First-principles data

Calculations on substitutional W (on Ti) at the (011) twin interface in Strukturbericht C54 TiSi2 (0.88 solute atoms per nm², axes named a < b < c) with DFT-r2SCAN (remark: the solute's site lies off the boundary plane) yield a smallest distance between an tungsten atom and any silicon atom of 2.49 Å, a Bader charge qB of the W impurity of 0.12 e and an expansion normal to the boundary relative to the clean boundary of -0.01 Å.